DFT results

## MgGd3O (R-3m)
DFT-PBEsol results
magnetic moment per atom: 0.0 Bohr magnetons per atom

## NiCuO2 (C2/m), (001) in-plane biaxial strain of +1%, no out-of-plane cell relaxation
DFT-PBEsol results
magnetic moment per atom: 0.2 Bohr magnetons per atom

## Fe3Co4Ge (P4/mmm)
HLE17 results
magnetic moment per atom: 1.9 Bohr magnetons per atom

## VAu (P4/nmm), at 8 GPa
rSCAN results
magnetic moment per atom: 0.5 Bohr magnetons per atom

## CdI2-type manganese(IV) oxide
BEEF-vdW results
magnetic moment per atom: 1.0 Bohr magnetons per atom

## dicobalt silicide (Fm-3m)
DFT (LDA) results
magnetic moment per atom: 0.1 Bohr magnetons per atom

## Cd2CuAs2O8 (P-1)
DFT-r2SCAN results
magnetic moment per atom: 0.1 Bohr magnetons per atom

## CoMnSrAs2 (F222)
DFT-PBEsol results
magnetic moment per atom: 0.0 Bohr magnetons per atom

## Ni2PtCoN (P4/mmm)
DFT-PBEsol results
remark: not the ground state
magnetic moment per atom: 0.0 Bohr magnetons per atom

## L21 Co2TiGe
r2SCAN+SOC results
magnetic moment per atom: 0.5 Bohr magnetons per atom
lab value: saturation moment per atom = 0.485 μB (L2_1)

## Nb2Mn3Ge (R-3m)
HISS results
magnetic moment per atom: 2.0 Bohr magnetons per atom

## LaEuPo2 (P4/mmm), +0.75% shear strain between [001] and [100]
PBEsol+SOC results
magnetic moment per atom: 1.7 Bohr magnetons per atom